Calculated properties

L12 Pt3Ti, Au incorporated on the Pt sublattice, 1 in 24 by r2SCAN → a 3.927 Å, average distance from the dopant site to its 12 nearest neighbors 2.802 Å, relative change in mean atomic volume 0.481 %